DFT results

low-density amorphous structure of InGaZnO4 at 5.53 grams per cubic centimetre, O atom (bonded to 1 In and 2 Ga at 1.83 to 2.15 Å), defect-free, quenched sample 2
functional: HSE06 on r2SCAN geometries
remark: such values missed their lab check; a learned potential made the glass
quadrupole coupling C_Q of ¹⁷O: 4.24 MHz